| crystal | case | method | remark | result |
|---|---|---|---|---|
| Ruddlesden-Popper form of Sr2TiO4 | (001) film at -2% biaxial strain, space group I4/mmm | r²SCAN+rVV10 | not checked against measurements | strain energy with respect to the stress-free structure 73.0 meV per formula unit; average biaxial stress (+ tensile, − compressive) -6.5 GPa |
| SrSnO3 in its perovskite form | (111) film at 0% biaxial strain, space group Pnma | r²SCAN+rVV10 | not checked against measurements | strain energy with respect to the stress-free structure -0.1 meV per formula unit; average biaxial stress (+ tensile, − compressive) 0.0 GPa |
| rutile TiO2 | (100) film at +0.5% biaxial strain, space group Pnnm | r²SCAN+rVV10 | not checked against measurements | strain energy with respect to the stress-free structure 1.8 meV per formula unit; average biaxial stress (+ tensile, − compressive) 1.7 GPa |
| rutile-type TiO2 with 2 substitutional Al on the Ti sublattice and 1 vacancy on the O sublattice per 16-formula-unit cell | lowest arrangement found, (101) film clamped to the lattice of RuO2, space group P1 | DFT-LDA | not checked against measurements; the rutile cell can't hold a distortion that may lower it; for one orientation of the dopants | strain energy with respect to the stress-free structure 9.3 meV per formula unit; average biaxial stress (+ tensile, − compressive) -3.6 GPa; imposed in-plane lattice strain via the basal cell edge (+ = tensile) -2.33 %; film in-plane strain set through cell parameter c (positive in tension) 5.67 % |
| SrHfO3 in its perovskite form | (001) film at +3% biaxial strain, space group Pnma | DFT (PBEsol) | not checked against measurements | strain energy with respect to the stress-free structure 120.8 meV per formula unit; average biaxial stress (+ tensile, − compressive) 9.4 GPa |
| SrTiO3 in its perovskite form | (111) film clamped to the lattice of SrVO3, space group P-1 | DFT (PBEsol) | not checked against measurements | strain energy with respect to the stress-free structure 54.8 meV per formula unit; average biaxial stress (+ tensile, − compressive) -7.6 GPa; misfit strain um (biaxial, um > 0 for tension) -2.11 % |
| perovskite BaTiO3 | (110) film at 0% biaxial strain, space group R3m | r²SCAN+rVV10 | not checked against measurements | strain energy with respect to the stress-free structure 0.0 meV per formula unit; average biaxial stress (+ tensile, − compressive) 0.3 GPa |
| perovskite SrTiO3 with 4 Ba for Sr in 8 formula units | one quasi-random cell, (001) film at -2% biaxial strain, space group P42mc | DFT-LDA | not checked against measurements; for one orientation of the dopants | strain energy with respect to the stress-free structure 43.0 meV per formula unit; average biaxial stress (+ tensile, − compressive) -6.4 GPa |
| perovskite SrTiO3 | (111) film clamped to the lattice of SrNbO3, space group Cc | DFT-LDA | not checked against measurements | strain energy with respect to the stress-free structure 119.7 meV per formula unit; average biaxial stress (+ tensile, − compressive) 10.0 GPa; misfit strain um (biaxial, um > 0 for tension) 3.19 % |
| perovskite BaSnO3 | (001) film at 0% biaxial strain, space group Pm-3m | r²SCAN+rVV10 | not checked against measurements | strain energy with respect to the stress-free structure 0.0 meV per formula unit; average biaxial stress (+ tensile, − compressive) 0.0 GPa |
| rutile-type TiO2 with 2 substitutional Al on the Ti sublattice and 1 vacancy on the O sublattice per 16-formula-unit cell | lowest arrangement found, (001) film at +1% biaxial strain, space group Cm | DFT (PBEsol) | not checked against measurements; the rutile cell can't hold a distortion that may lower it | strain energy with respect to the stress-free structure 5.8 meV per formula unit; average biaxial stress (+ tensile, − compressive) 2.9 GPa |
| rutile-type TiO2 with 1 substitutional Mg on the Ti sublattice and 1 vacancy on the O sublattice per 8-formula-unit cell | lowest arrangement found, (110) film at +2% biaxial strain, space group P1 | DFT (PBEsol) | not checked against measurements; for one orientation of the dopants | strain energy with respect to the stress-free structure 27.9 meV per formula unit; average biaxial stress (+ tensile, − compressive) 6.2 GPa |
| Ruddlesden-Popper form of Ba3Zr2O7 | (001) film at -2% biaxial strain, space group Ccce | DFT (PBEsol) | not checked against measurements | strain energy with respect to the stress-free structure 120.4 meV per formula unit; average biaxial stress (+ tensile, − compressive) -4.6 GPa |
| Be-doped rock-salt MgO (1 Be replacing Mg in 16 formula units) | (111) film at +2% biaxial strain, space group Cm | r²SCAN+rVV10 | not checked against measurements | strain energy with respect to the stress-free structure 17.0 meV per formula unit; average biaxial stress (+ tensile, − compressive) 7.2 GPa |
| rutile TiO2 supercell (8 formula units) containing 1 interstitial H plus 1 Al substituting for Ti | lowest arrangement found, (001) film at +2% biaxial strain, space group P1 | r²SCAN+rVV10 | not checked against measurements | strain energy with respect to the stress-free structure 25.4 meV per formula unit; average biaxial stress (+ tensile, − compressive) 6.1 GPa |
| rutile-type TiO2 with 2 substitutional Al on the Ti sublattice and 1 vacancy on the O sublattice per 8-formula-unit cell | lowest arrangement found, (101) film strained 50% of the way to the lattice of MoO2, space group P1 | DFT (PBEsol) | not checked against measurements | strain energy with respect to the stress-free structure 30.1 meV per formula unit; average biaxial stress (+ tensile, − compressive) 6.2 GPa; imposed in-plane lattice strain via the basal cell edge (+ = tensile) 3.27 %; film in-plane strain set through cell parameter c (positive in tension) -2.96 % |
| Ruddlesden-Popper form of Sr4Ti3O10 | (001) film at +0.5% biaxial strain, space group Cmc21 | DFT (PBEsol) | not checked against measurements; its symmetry isn't settled | strain energy with respect to the stress-free structure 9.9 meV per formula unit; average biaxial stress (+ tensile, − compressive) 1.4 GPa |
| Ruddlesden-Popper form of Ba2TiO4 | (001) film at +2% biaxial strain, space group Cmcm | DFT (PBEsol) | not checked against measurements | strain energy with respect to the stress-free structure 37.2 meV per formula unit; average biaxial stress (+ tensile, − compressive) 2.6 GPa |
| 8-formula-unit anatase TiO2 supercell with 1 Si substituted for Ti | (001) film at +2% biaxial strain, space group P-42m | DFT (PBEsol) | not checked against measurements | strain energy with respect to the stress-free structure 24.8 meV per formula unit; average biaxial stress (+ tensile, − compressive) 6.0 GPa |
| rutile TiO2 | (110) film clamped to the lattice of SnO2, space group Ima2 | DFT-LDA | not checked against measurements | strain energy with respect to the stress-free structure 325.3 meV per formula unit; average biaxial stress (+ tensile, − compressive) 19.1 GPa; imposed in-plane lattice strain via the basal cell edge (+ = tensile) 3.80 %; film in-plane strain set through cell parameter c (positive in tension) 9.34 % |
| Ruddlesden-Popper Sr5Ti4O13 | (001) film at +1% biaxial strain, space group Cmc21 | DFT-LDA | not checked against measurements; its symmetry isn't settled | strain energy with respect to the stress-free structure 46.9 meV per formula unit; average biaxial stress (+ tensile, − compressive) 2.7 GPa |
| 4-formula-unit SrTiO3 perovskite supercell with 1 La substituted for Sr and 1 Al for Ti | lowest arrangement found, (110) film clamped to the lattice of SrRuO3, space group P1 | DFT (PBEsol) | not checked against measurements; for one orientation of the dopants | strain energy with respect to the stress-free structure 11.4 meV per formula unit; average biaxial stress (+ tensile, − compressive) 3.2 GPa; misfit strain um (biaxial, um > 0 for tension) 1.04 % |
| perovskite CaHfO3 | (001) film at -1% biaxial strain, space group P21/m | DFT (PBEsol) | not checked against measurements | strain energy with respect to the stress-free structure 13.3 meV per formula unit; average biaxial stress (+ tensile, − compressive) -3.5 GPa |
| SrTiO3 in its perovskite form | (110) film at +3% biaxial strain, space group Cc | DFT (PBEsol) | not checked against measurements | strain energy with respect to the stress-free structure 89.5 meV per formula unit; average biaxial stress (+ tensile, − compressive) 7.5 GPa |
| perovskite SrTiO3 with 1 Sr replaced by Ba in a supercell of 4 formula units | (001) film at +2% biaxial strain, space group Pm | DFT (PBEsol) | not checked against measurements; functionals give different space groups; for one orientation of the dopants | strain energy with respect to the stress-free structure 27.8 meV per formula unit; average biaxial stress (+ tensile, − compressive) 3.7 GPa |
| perovskite CaZrO3 | (001) film at +3% biaxial strain, space group Cc | r²SCAN+rVV10 | not checked against measurements | strain energy with respect to the stress-free structure 140.7 meV per formula unit; average biaxial stress (+ tensile, − compressive) 5.9 GPa |
| rutile-type TiO2 with 2 substitutional Y on the Ti sublattice and 1 vacancy on the O sublattice per 8-formula-unit cell | lowest arrangement found, (101) film clamped to the lattice of MoO2, space group P1 | DFT-LDA | not checked against measurements | strain energy with respect to the stress-free structure 6.6 meV per formula unit; average biaxial stress (+ tensile, − compressive) 0.7 GPa; imposed in-plane lattice strain via the basal cell edge (+ = tensile) 2.52 %; film in-plane strain set through cell parameter c (positive in tension) -11.03 % |
| anatase TiO2 with 1 Sn for Ti in 8 formula units | (001) film at 0% biaxial strain, space group P-42m | DFT (PBEsol) | not checked against measurements | strain energy with respect to the stress-free structure 0.0 meV per formula unit; average biaxial stress (+ tensile, − compressive) 0.0 GPa |
| rutile TiO2 | (101) film strained 50% of the way to the lattice of IrO2, space group P21/c | DFT-LDA | not checked against measurements | strain energy with respect to the stress-free structure 2.0 meV per formula unit; average biaxial stress (+ tensile, − compressive) -1.6 GPa; imposed in-plane lattice strain via the basal cell edge (+ = tensile) -1.23 %; film in-plane strain set through cell parameter c (positive in tension) 3.78 % |
| perovskite SrTiO3 with 4 Sr replaced by Ca in a supercell of 8 formula units | one quasi-random cell, (001) film at 0% biaxial strain, space group Pm | DFT-LDA | not checked against measurements; the perovskite cell's tilts and polarity may come from its cation order; for one orientation of the dopants | strain energy with respect to the stress-free structure 2.7 meV per formula unit |
| Ruddlesden-Popper form of Sr2ZrO4 | (001) film at +2% biaxial strain, space group P42/ncm | DFT-LDA | not checked against measurements | strain energy with respect to the stress-free structure 58.5 meV per formula unit; average biaxial stress (+ tensile, − compressive) 4.4 GPa |
| rutile TiO2 with 2 Ga for Ti and 1 O vacancy in 8 formula units | lowest arrangement found, (110) film clamped to the lattice of RuO2, space group P1 | DFT (PBEsol) | not checked against measurements; for one orientation of the dopants | strain energy with respect to the stress-free structure 55.1 meV per formula unit; average biaxial stress (+ tensile, − compressive) 1.8 GPa; imposed in-plane lattice strain via the basal cell edge (+ = tensile) -2.78 %; film in-plane strain set through cell parameter c (positive in tension) 4.24 % |